Computed values

When Cu at the Σ9 symmetric tilt GB in fcc Rh with boundary plane (114) and tilt axis [1-10] (0.82 solute atoms/nm²) is calculated with DFT (PBEsol) (remark: the same calculation in r2SCAN missed its lab check), the E_seg at the most stable site (reference: most stable site in bulk Rh, negative = bound) is -0.26 eV.

We ran DFT (PBEsol) on Cl atom migration along the coincidence-matched Rh(111)/TiN(111) heterointerface with N-terminated TiN (16:13 coincidence cell, rotation angle 13.9°, TiN strained by -0.4% and -0.4%) (remark: the same calculation in r2SCAN missed its lab check; an idealized interface) and found that its segregation energy relative to the most stable site in bulk Rh (negative = favourable) is -1.34 eV.

When interfacial diffusion of Y at the Rh(111)/α-Al2O3(0001) coincidence interface with Al termination (3:1 coincidence cell, rotation angle 30°, Al2O3 strained by -2.2% and -2.2%) is calculated with r2SCAN meta-GGA (remark: this method missed its lab check; an idealized interface; the cell's two interfaces act on each other across the thin layer), the segregation energy relative to the most stable site in bulk Rh (negative = favourable) is -2.09 eV.

We ran r2SCAN meta-GGA on C diffusion along the coincidence interface of Rh(111) with N-terminated wurtzite AlN(000-1) (4:3 coincidence cell, rotation angle 30°, AlN strained by -0.1% and -0.1%) (remark: this method missed its lab check; an idealized interface) and found that its segregation energy relative to the most stable site in bulk Rh (negative = favourable) is -0.43 eV.